[r2SCAN+rVV10] Ba2BiO3I (space group C2/m, #12): computed energy band gap = 1.98 eV